Relaxed structures from a DFT study of CH3CHCH adsorbed on Al/Cu-terminated η2-CuAl(001) (axes b < c < a)

They can include metastable forms and reference structures, such as a clean host or a free molecule. Learned potentials proposed many of the starting structures, and made any amorphous part.

A slab (Al60C3Cu55H5), relaxed in rev-vdW-DF2 with the first 80 atoms held:
123
Lattice="11.861 0 0 -5.7262 10.3872 0 0 0 30" pbc="T T F"
Al 3.222 1.439 6
Cu 5.719 1.651 6.026
Al -0.295 3.516 6
Cu 2.202 3.728 6.026
Al 8.048 5.594 6
Cu -1.315 5.806 6.026
Al 4.531 7.671 6
Cu 7.028 7.883 6.026
Al 1.013 9.749 6
Cu 3.511 9.961 6.026
Al 8.217 1.863 6.053
Al 4.699 3.94 6.053
Al 1.182 6.018 6.053
Al -2.335 8.095 6.053
Al 6.008 10.173 6.053
Cu 1.074 1.818 7.314
Cu 9.417 3.895 7.314
Cu 5.9 5.973 7.314
Cu 2.382 8.05 7.314
Cu -1.135 10.128 7.314
Cu 10.333 1.429 7.399
Cu 6.815 3.507 7.399
Cu 3.298 5.584 7.399
Cu -0.219 7.662 7.399
Cu -3.737 9.739 7.399
Al 5.745 1.694 8.638
Al 2.228 3.772 8.638
Al -1.29 5.849 8.638
Al 7.054 7.926 8.638
Al 3.536 10.004 8.638
Al 2.954 0.985 8.86
Al -0.563 3.063 8.86
Al 7.78 5.14 8.86
Al 4.263 7.217 8.86
Al 0.745 9.295 8.86
Al 0.163 0.276 9.083
Al 8.507 2.353 9.083
Al 4.989 4.431 9.083
Al 1.472 6.508 9.083
Al -2.046 8.586 9.083
Cu 7.436 0.541 10.321
Cu 3.919 2.618 10.321
Cu 0.401 4.696 10.321
Cu -3.116 6.773 10.321
Cu 5.227 8.851 10.321
Cu 4.834 0.152 10.406
Cu 1.317 2.229 10.406
Cu -2.201 4.307 10.406
Cu 6.143 6.384 10.406
Cu 2.625 8.462 10.406
Al 9.552 0.107 11.668
Cu 0.189 0.319 11.694
Al 2.686 0.531 11.72
Al 6.035 2.185 11.668
Cu 8.532 2.397 11.694
Al -0.832 2.608 11.72
Al 2.517 4.262 11.668
Cu 5.015 4.474 11.694
Al 7.512 4.686 11.72
Al -1 6.34 11.668
Cu 1.497 6.551 11.694
Al 3.995 6.763 11.72
Al -4.518 8.417 11.668
Cu -2.02 8.629 11.694
Al 0.477 8.841 11.72
Cu 7.404 0.486 12.982
Cu 3.886 2.564 12.982
Cu 0.369 4.641 12.982
Cu -3.148 6.718 12.982
Cu 5.195 8.796 12.982
Cu 4.802 0.097 13.067
Cu 1.284 2.175 13.067
Cu -2.233 4.252 13.067
Cu 6.111 6.33 13.067
Cu 2.593 8.407 13.067
Al 0.214 0.362 14.305
Al 8.557 2.44 14.305
Al 5.04 4.517 14.305
Al 1.523 6.595 14.305
Al -1.995 8.672 14.305
Al 5.813 1.761 14.511
Al -1.246 5.915 14.53
Al 7.093 7.987 14.539
Al 3.581 10.077 14.536
Al 2.21 3.799 14.595
Al 2.997 0.989 14.716
Al 4.296 7.283 14.729
Al -0.57 3.131 14.761
Al 7.804 5.184 14.769
Al 0.777 9.341 14.755
Cu 4.146 3.002 16.009
Cu 3.245 5.463 15.97
Cu 10.278 1.296 16.089
Cu 6.689 3.38 16.112
Cu -0.316 7.523 16.068
Cu -3.825 9.6 16.071
Cu 7.706 0.989 16.189
Cu 0.703 5.133 16.223
Cu -2.885 7.191 16.197
Cu 5.498 9.292 16.184
Al 0.639 1.049 17.133
Al 8.946 3.074 17.11
Al 1.904 7.229 17.073
Al -1.634 9.298 17.12
Cu 3.056 1.149 17.211
Cu 4.345 7.357 17.224
Al 5.497 1.314 17.262
Cu -0.398 3.243 17.28
Cu 7.811 5.261 17.298
Al -1.52 5.454 17.305
Al 6.766 7.464 17.289
Cu 0.835 9.454 17.253
Al 3.317 9.613 17.305
Al 5.226 4.984 17.421
Al 2.202 3.523 17.597
C 3.353 4.423 19.015
H 4.951 3.05 19.314
H 2.979 5.398 19.376
C 4.555 4.049 19.565
H 6.358 4.723 20.571
C 5.265 4.763 20.684
H 4.956 5.817 20.749
H 5.02 4.278 21.645

A slab (Al60C3Cu55H5), relaxed in rev-vdW-DF2 with the first 80 atoms held:
123
Lattice="11.861 0 0 -5.7262 10.3872 0 0 0 30" pbc="T T F"
Al 3.222 1.439 6
Cu 5.719 1.651 6.026
Al -0.295 3.516 6
Cu 2.202 3.728 6.026
Al 8.048 5.594 6
Cu -1.315 5.806 6.026
Al 4.531 7.671 6
Cu 7.028 7.883 6.026
Al 1.013 9.749 6
Cu 3.511 9.961 6.026
Al 8.217 1.863 6.053
Al 4.699 3.94 6.053
Al 1.182 6.018 6.053
Al -2.335 8.095 6.053
Al 6.008 10.173 6.053
Cu 1.074 1.818 7.314
Cu 9.417 3.895 7.314
Cu 5.9 5.973 7.314
Cu 2.382 8.05 7.314
Cu -1.135 10.128 7.314
Cu 10.333 1.429 7.399
Cu 6.815 3.507 7.399
Cu 3.298 5.584 7.399
Cu -0.219 7.662 7.399
Cu -3.737 9.739 7.399
Al 5.745 1.694 8.638
Al 2.228 3.772 8.638
Al -1.29 5.849 8.638
Al 7.054 7.926 8.638
Al 3.536 10.004 8.638
Al 2.954 0.985 8.86
Al -0.563 3.063 8.86
Al 7.78 5.14 8.86
Al 4.263 7.217 8.86
Al 0.745 9.295 8.86
Al 0.163 0.276 9.083
Al 8.507 2.353 9.083
Al 4.989 4.431 9.083
Al 1.472 6.508 9.083
Al -2.046 8.586 9.083
Cu 7.436 0.541 10.321
Cu 3.919 2.618 10.321
Cu 0.401 4.696 10.321
Cu -3.116 6.773 10.321
Cu 5.227 8.851 10.321
Cu 4.834 0.152 10.406
Cu 1.317 2.229 10.406
Cu -2.201 4.307 10.406
Cu 6.143 6.384 10.406
Cu 2.625 8.462 10.406
Al 9.552 0.107 11.668
Cu 0.189 0.319 11.694
Al 2.686 0.531 11.72
Al 6.035 2.185 11.668
Cu 8.532 2.397 11.694
Al -0.832 2.608 11.72
Al 2.517 4.262 11.668
Cu 5.015 4.474 11.694
Al 7.512 4.686 11.72
Al -1 6.34 11.668
Cu 1.497 6.551 11.694
Al 3.995 6.763 11.72
Al -4.518 8.417 11.668
Cu -2.02 8.629 11.694
Al 0.477 8.841 11.72
Cu 7.404 0.486 12.982
Cu 3.886 2.564 12.982
Cu 0.369 4.641 12.982
Cu -3.148 6.718 12.982
Cu 5.195 8.796 12.982
Cu 4.802 0.097 13.067
Cu 1.284 2.175 13.067
Cu -2.233 4.252 13.067
Cu 6.111 6.33 13.067
Cu 2.593 8.407 13.067
Al 0.214 0.362 14.305
Al 8.557 2.44 14.305
Al 5.04 4.517 14.305
Al 1.523 6.595 14.305
Al -1.995 8.672 14.305
Al 5.79 1.763 14.53
Al 2.268 3.84 14.534
Al -1.25 5.918 14.533
Al 7.09 7.997 14.533
Al 3.547 10.019 14.614
Al 4.319 7.238 14.734
Al 0.733 9.351 14.725
Al 2.984 1.04 14.756
Al -0.53 3.121 14.751
Al 7.815 5.19 14.757
Cu 10.259 1.306 16.035
Cu 6.74 3.375 16.072
Cu 3.215 5.453 16.071
Cu -0.294 7.524 16.071
Cu -3.812 9.607 16.066
Cu 7.72 0.97 16.168
Cu 4.185 3.062 16.176
Cu 0.671 5.153 16.193
Cu -2.86 7.218 16.18
Cu 5.466 9.312 16.178
Al 0.591 1.002 17.104
Al 8.929 3.055 17.142
Al 5.416 5.167 17.111
Al 1.941 7.299 17.103
Al -1.609 9.313 17.11
Cu 4.364 7.399 17.222
Cu 0.853 9.467 17.208
Cu 3.06 1.148 17.262
Al 5.548 1.321 17.307
Cu -0.467 3.226 17.257
Al 2.007 3.393 17.309
Cu 7.873 5.304 17.265
Al -1.519 5.466 17.305
Al 6.82 7.573 17.317
Al 3.378 9.75 17.663
C 9.542 0.017 19.476
H 10.555 0.439 19.586
H 1.288 9.475 19.785
C 8.794 0.018 20.595
C 1.671 9.886 20.734
H 6.705 0.295 21.061
H 9.221 0.428 21.523
H 1.618 9.092 21.498

A slab (Al60C3Cu55H5), relaxed in rev-vdW-DF2 with the first 80 atoms held:
123
Lattice="11.861 0 0 -5.7262 10.3872 0 0 0 30" pbc="T T F"
Al 3.222 1.439 6
Cu 5.719 1.651 6.026
Al -0.295 3.516 6
Cu 2.202 3.728 6.026
Al 8.048 5.594 6
Cu -1.315 5.806 6.026
Al 4.531 7.671 6
Cu 7.028 7.883 6.026
Al 1.013 9.749 6
Cu 3.511 9.961 6.026
Al 8.217 1.863 6.053
Al 4.699 3.94 6.053
Al 1.182 6.018 6.053
Al -2.335 8.095 6.053
Al 6.008 10.173 6.053
Cu 1.074 1.818 7.314
Cu 9.417 3.895 7.314
Cu 5.9 5.973 7.314
Cu 2.382 8.05 7.314
Cu -1.135 10.128 7.314
Cu 10.333 1.429 7.399
Cu 6.815 3.507 7.399
Cu 3.298 5.584 7.399
Cu -0.219 7.662 7.399
Cu -3.737 9.739 7.399
Al 5.745 1.694 8.638
Al 2.228 3.772 8.638
Al -1.29 5.849 8.638
Al 7.054 7.926 8.638
Al 3.536 10.004 8.638
Al 2.954 0.985 8.86
Al -0.563 3.063 8.86
Al 7.78 5.14 8.86
Al 4.263 7.217 8.86
Al 0.745 9.295 8.86
Al 0.163 0.276 9.083
Al 8.507 2.353 9.083
Al 4.989 4.431 9.083
Al 1.472 6.508 9.083
Al -2.046 8.586 9.083
Cu 7.436 0.541 10.321
Cu 3.919 2.618 10.321
Cu 0.401 4.696 10.321
Cu -3.116 6.773 10.321
Cu 5.227 8.851 10.321
Cu 4.834 0.152 10.406
Cu 1.317 2.229 10.406
Cu -2.201 4.307 10.406
Cu 6.143 6.384 10.406
Cu 2.625 8.462 10.406
Al 9.552 0.107 11.668
Cu 0.189 0.319 11.694
Al 2.686 0.531 11.72
Al 6.035 2.185 11.668
Cu 8.532 2.397 11.694
Al -0.832 2.608 11.72
Al 2.517 4.262 11.668
Cu 5.015 4.474 11.694
Al 7.512 4.686 11.72
Al -1 6.34 11.668
Cu 1.497 6.551 11.694
Al 3.995 6.763 11.72
Al -4.518 8.417 11.668
Cu -2.02 8.629 11.694
Al 0.477 8.841 11.72
Cu 7.404 0.486 12.982
Cu 3.886 2.564 12.982
Cu 0.369 4.641 12.982
Cu -3.148 6.718 12.982
Cu 5.195 8.796 12.982
Cu 4.802 0.097 13.067
Cu 1.284 2.175 13.067
Cu -2.233 4.252 13.067
Cu 6.111 6.33 13.067
Cu 2.593 8.407 13.067
Al 0.214 0.362 14.305
Al 8.557 2.44 14.305
Al 5.04 4.517 14.305
Al 1.523 6.595 14.305
Al -1.995 8.672 14.305
Al 5.782 1.765 14.53
Al -1.264 5.941 14.511
Al 7.096 8.001 14.537
Al 3.571 10.068 14.538
Al 2.26 3.769 14.595
Al -0.581 3.103 14.717
Al 4.305 7.278 14.728
Al 3.017 1.012 14.761
Al 7.805 5.189 14.755
Al 0.772 9.337 14.769
Cu 0.628 5.08 16.009
Cu 3.218 5.479 15.97
Cu 10.254 1.285 16.071
Cu 6.741 3.355 16.068
Cu -0.269 7.489 16.113
Cu -3.826 9.626 16.089
Cu 7.691 0.945 16.197
Cu 4.156 3.094 16.222
Cu -2.854 7.226 16.189
Cu 5.484 9.301 16.184
Al 0.61 1.066 17.133
Al 8.933 3.058 17.12
Al 5.412 5.157 17.073
Al -1.626 9.319 17.11
Cu -0.468 3.231 17.211
Cu 4.346 7.357 17.224
Cu 3.033 1.216 17.28
Al 5.511 1.302 17.305
Cu 7.876 5.295 17.253
Al -1.503 5.449 17.262
Al 6.818 7.546 17.305
Cu 0.837 9.38 17.298
Al 3.271 9.529 17.289
Al 1.843 6.984 17.421
Al 2.024 3.629 17.596
C 2.258 5.072 19.014
H 0.285 5.811 19.316
H 3.293 5.216 19.374
C 1.352 5.946 19.564
H 1.081 7.853 20.568
C 1.639 6.911 20.682
H 2.713 7.142 20.749
H 1.329 6.465 21.643

A slab (Al60C3Cu55H5), relaxed in rev-vdW-DF2 with the first 80 atoms held:
123
Lattice="11.861 0 0 -5.7262 10.3872 0 0 0 30" pbc="T T F"
Al 3.222 1.439 6
Cu 5.719 1.651 6.026
Al -0.295 3.516 6
Cu 2.202 3.728 6.026
Al 8.048 5.594 6
Cu -1.315 5.806 6.026
Al 4.531 7.671 6
Cu 7.028 7.883 6.026
Al 1.013 9.749 6
Cu 3.511 9.961 6.026
Al 8.217 1.863 6.053
Al 4.699 3.94 6.053
Al 1.182 6.018 6.053
Al -2.335 8.095 6.053
Al 6.008 10.173 6.053
Cu 1.074 1.818 7.314
Cu 9.417 3.895 7.314
Cu 5.9 5.973 7.314
Cu 2.382 8.05 7.314
Cu -1.135 10.128 7.314
Cu 10.333 1.429 7.399
Cu 6.815 3.507 7.399
Cu 3.298 5.584 7.399
Cu -0.219 7.662 7.399
Cu -3.737 9.739 7.399
Al 5.745 1.694 8.638
Al 2.228 3.772 8.638
Al -1.29 5.849 8.638
Al 7.054 7.926 8.638
Al 3.536 10.004 8.638
Al 2.954 0.985 8.86
Al -0.563 3.063 8.86
Al 7.78 5.14 8.86
Al 4.263 7.217 8.86
Al 0.745 9.295 8.86
Al 0.163 0.276 9.083
Al 8.507 2.353 9.083
Al 4.989 4.431 9.083
Al 1.472 6.508 9.083
Al -2.046 8.586 9.083
Cu 7.436 0.541 10.321
Cu 3.919 2.618 10.321
Cu 0.401 4.696 10.321
Cu -3.116 6.773 10.321
Cu 5.227 8.851 10.321
Cu 4.834 0.152 10.406
Cu 1.317 2.229 10.406
Cu -2.201 4.307 10.406
Cu 6.143 6.384 10.406
Cu 2.625 8.462 10.406
Al 9.552 0.107 11.668
Cu 0.189 0.319 11.694
Al 2.686 0.531 11.72
Al 6.035 2.185 11.668
Cu 8.532 2.397 11.694
Al -0.832 2.608 11.72
Al 2.517 4.262 11.668
Cu 5.015 4.474 11.694
Al 7.512 4.686 11.72
Al -1 6.34 11.668
Cu 1.497 6.551 11.694
Al 3.995 6.763 11.72
Al -4.518 8.417 11.668
Cu -2.02 8.629 11.694
Al 0.477 8.841 11.72
Cu 7.404 0.486 12.982
Cu 3.886 2.564 12.982
Cu 0.369 4.641 12.982
Cu -3.148 6.718 12.982
Cu 5.195 8.796 12.982
Cu 4.802 0.097 13.067
Cu 1.284 2.175 13.067
Cu -2.233 4.252 13.067
Cu 6.111 6.33 13.067
Cu 2.593 8.407 13.067
Al 0.214 0.362 14.305
Al 8.557 2.44 14.305
Al 5.04 4.517 14.305
Al 1.523 6.595 14.305
Al -1.995 8.672 14.305
Al 5.787 1.767 14.531
Al 2.271 3.839 14.54
Al -1.245 5.906 14.521
Al 7.128 8.002 14.491
Al 3.543 10.046 14.578
Al 0.735 9.359 14.736
Al 2.982 1.039 14.759
Al -0.533 3.107 14.765
Al 7.805 5.204 14.763
Al 4.32 7.27 14.83
Cu -0.314 7.521 16.043
Cu 10.256 1.271 16.094
Cu 6.744 3.374 16.069
Cu 3.235 5.446 16.094
Cu 5.472 9.253 16.069
Cu -3.81 9.594 16.077
Cu 7.708 0.995 16.2
Cu 4.19 3.05 16.183
Cu 0.675 5.135 16.186
Cu -2.837 7.196 16.152
Al 1.917 7.292 17.002
Al 0.599 0.986 17.107
Al 8.94 3.071 17.13
Al 5.425 5.138 17.147
Al -1.606 9.299 17.12
Cu 0.855 9.451 17.234
Cu 3.058 1.136 17.268
Al 5.533 1.3 17.32
Cu -0.459 3.216 17.27
Al 2.013 3.384 17.317
Cu 7.887 5.298 17.273
Al -1.502 5.463 17.307
Al 6.87 7.552 17.25
Cu 4.396 7.373 17.416
Al 3.321 9.74 17.5
C 4.258 8.886 19.039
H 5.267 9.234 19.316
H 2.776 7.446 19.578
C 3.823 7.76 19.699
H 4.459 5.935 20.673
H 5.661 7.257 20.719
C 4.587 7.024 20.76
H 4.213 7.309 21.759

A slab (Al60C3Cu55H5), relaxed in rev-vdW-DF2 with the first 80 atoms held:
123
Lattice="11.861 0 0 -5.7262 10.3872 0 0 0 30" pbc="T T F"
Al 3.222 1.439 6
Cu 5.719 1.651 6.026
Al -0.295 3.516 6
Cu 2.202 3.728 6.026
Al 8.048 5.594 6
Cu -1.315 5.806 6.026
Al 4.531 7.671 6
Cu 7.028 7.883 6.026
Al 1.013 9.749 6
Cu 3.511 9.961 6.026
Al 8.217 1.863 6.053
Al 4.699 3.94 6.053
Al 1.182 6.018 6.053
Al -2.335 8.095 6.053
Al 6.008 10.173 6.053
Cu 1.074 1.818 7.314
Cu 9.417 3.895 7.314
Cu 5.9 5.973 7.314
Cu 2.382 8.05 7.314
Cu -1.135 10.128 7.314
Cu 10.333 1.429 7.399
Cu 6.815 3.507 7.399
Cu 3.298 5.584 7.399
Cu -0.219 7.662 7.399
Cu -3.737 9.739 7.399
Al 5.745 1.694 8.638
Al 2.228 3.772 8.638
Al -1.29 5.849 8.638
Al 7.054 7.926 8.638
Al 3.536 10.004 8.638
Al 2.954 0.985 8.86
Al -0.563 3.063 8.86
Al 7.78 5.14 8.86
Al 4.263 7.217 8.86
Al 0.745 9.295 8.86
Al 0.163 0.276 9.083
Al 8.507 2.353 9.083
Al 4.989 4.431 9.083
Al 1.472 6.508 9.083
Al -2.046 8.586 9.083
Cu 7.436 0.541 10.321
Cu 3.919 2.618 10.321
Cu 0.401 4.696 10.321
Cu -3.116 6.773 10.321
Cu 5.227 8.851 10.321
Cu 4.834 0.152 10.406
Cu 1.317 2.229 10.406
Cu -2.201 4.307 10.406
Cu 6.143 6.384 10.406
Cu 2.625 8.462 10.406
Al 9.552 0.107 11.668
Cu 0.189 0.319 11.694
Al 2.686 0.531 11.72
Al 6.035 2.185 11.668
Cu 8.532 2.397 11.694
Al -0.832 2.608 11.72
Al 2.517 4.262 11.668
Cu 5.015 4.474 11.694
Al 7.512 4.686 11.72
Al -1 6.34 11.668
Cu 1.497 6.551 11.694
Al 3.995 6.763 11.72
Al -4.518 8.417 11.668
Cu -2.02 8.629 11.694
Al 0.477 8.841 11.72
Cu 7.404 0.486 12.982
Cu 3.886 2.564 12.982
Cu 0.369 4.641 12.982
Cu -3.148 6.718 12.982
Cu 5.195 8.796 12.982
Cu 4.802 0.097 13.067
Cu 1.284 2.175 13.067
Cu -2.233 4.252 13.067
Cu 6.111 6.33 13.067
Cu 2.593 8.407 13.067
Al 0.214 0.362 14.305
Al 8.557 2.44 14.305
Al 5.04 4.517 14.305
Al 1.523 6.595 14.305
Al -1.995 8.672 14.305
Al 5.79 1.76 14.533
Al 2.269 3.84 14.533
Al -1.249 5.917 14.534
Al 7.093 8 14.529
Al 3.544 10.02 14.614
Al 4.317 7.234 14.725
Al 0.736 9.354 14.734
Al 2.981 1.04 14.757
Al -0.529 3.12 14.751
Al 7.814 5.192 14.756
Cu 10.261 1.306 16.034
Cu 6.736 3.377 16.066
Cu 3.214 5.452 16.071
Cu -0.293 7.525 16.071
Cu -3.816 9.609 16.072
Cu 7.725 0.973 16.178
Cu 4.184 3.058 16.18
Cu 0.671 5.152 16.194
Cu -2.857 7.221 16.176
Cu 5.466 9.306 16.167
Al 0.573 0.984 17.143
Al 8.936 3.079 17.103
Al 5.415 5.164 17.11
Al 1.938 7.301 17.105
Al -1.607 9.315 17.111
Cu 4.362 7.395 17.209
Cu 0.856 9.472 17.222
Cu 3.053 1.145 17.265
Al 5.548 1.319 17.317
Cu -0.466 3.226 17.256
Al 2.003 3.385 17.305
Cu 7.872 5.311 17.262
Al -1.515 5.473 17.309
Al 6.822 7.573 17.306
Al 3.39 9.743 17.663
C 9.488 0.067 19.471
H 9.359 1.158 19.575
H 4.192 7.797 19.794
C 4.144 9.811 20.589
C 4.38 8.34 20.735
H 5.418 8.13 21.046
H 10.03 0.003 21.511
H 3.728 7.911 21.514
